Computed values

We ran optB88-vdW on rev-vdW-DF2 geometries on an ordered monolayer of the thiol C12H10S (R-SH → RS* + ½ H2, R = biphenyl-4-yl) on unfunctionalized RuAl(110) (2-molecule cell, 3.99 molecules/nm²) (remark: not checked against measurements; r2SCAN+rVV10's magnetism here may be an artefact; noisy by about 0.05 eV) and found that its work function of the bare surface is 4.91 eV.

When Al on Ga's site near the interface of amorphous Al2O3 on β-Ga2O3(-201) (0.5 Å deep, β-Ga₂O₃ side of interface 1) is calculated with HSE06 (remark: one site in one model; shallow levels aren't counted), the stable charge across the gap of β-Ga2O3 is 0.00 e.